Simulation summary

| formula | space group | theory | result |
|---|---|---|---|
| TiTaC | C2/m, No. 12 | r2SCAN meta-GGA | shortest Ti–C bond length 2.12 angstrom; shortest Ta–C bond length 2.16 angstrom |
| MnCrF5 | C2/c, No. 15 | r2SCAN+U | shortest Cr–F bond length 1.89 angstrom; shortest Mn–F bond length 2.02 angstrom |